Simulation summary

When the band of the symmetric C-H stretch of CH3 bonded to Hf (one mode per cell) at the reacting site after the step O-H* + HfCp2Me2 → O-Hf(C5H5)2Me* + CH4 on Q³ α-cristobalite SiO₂(101) surface (4.9 SiOH nm⁻²) (1.6 nm² per periodic cell) is calculated with DFT (PBEsol) (remark: not checked against measurements; the product may have lower forms), the absolute IR intensity A per cell (E-field perpendicular to the surface) is 3.4 km/mol.